DFT-r2SCAN run on Sr3Ga2TiO8 (space group P21) finished: V/N = 12.8 Å³ per atom